Simulation summary

r2SCAN+rVV10 with HSE06 band edges predicts that Cr(110) in contact with KCl(110) has an electron barrier of 1.66 eV. r2SCAN predicts that GaP(110) contacted by Li has an interface energy of -2.48 J/m². r2SCAN+rVV10 with dielectric-dependent hybrid r2SCAN band edges gives the tetragonal CuInS2(110)/tetragonal InGaP2(112) [zincblende (110)] heterojunction, fit 2 (remark: not checked against measurements) a valence offset (film less substrate) of 0.05 eV and a conduction offset (film less substrate) of -0.69 eV. r2SCAN gives the a-ZrO2–crystalline Al3W interface (remark: a learned potential made the glass) a work function of the parted electrode of 4.248 eV and a unrelaxed work of separation of 2.271 J/m².